Computed values

Task: estimate the r²SCAN+rVV10 with HSE06 band edges result for a cubic TiIr3(100) contact to cubic CdSe(100) (remark: this method failed a lab check: a barrier's change between two metals on one substrate).
Answer: n-type Schottky barrier -0.428 eV and p-type Schottky barrier 1.82 eV

Q: What does r²SCAN+rVV10 with HSE06 band edges give for a face-centered cubic Pt(100) contact to cubic Y3Al5O12(100) (remark: this method failed a lab check: a barrier's change between two metals on one substrate)?
A: The n-type Schottky barrier is 2.77 eV and the p-type Schottky barrier is 3.48 eV.

Task: estimate the r²SCAN+rVV10 with HSE06 band edges result for the ML α-In2Se3 (octahedral In down)/Pd(111) interface (remark: the sheet didn't stay whole; this method failed a lab check: a barrier's change between two contacts, against spectra).
Answer: n-type Schottky barrier -0.173 eV and p-type Schottky barrier 1.71 eV

Task: estimate the r²SCAN+rVV10 with HSE06 band edges result for P63/mmc Tb(10-10) on Pm-3m BaZrO3(100) (remark: this method failed a lab check: a barrier's change between two metals on one substrate; 4f levels left out).
Answer: n-type Schottky barrier 0.254 eV and p-type Schottky barrier 4.43 eV